## H2 adsorbed on fluorinated wurtzite ZnO(10-10), with 11.9 F per nm², coverage 0.75 per nm², intact
r2SCAN+rVV10 results
remark: the surface is metastable, as it has a lower form
d<sub>min</sub>(H_ads···Zn_surf), nonbonded: 3.03 Å
largest Δd(H-H) on adsorption: 0.004 Å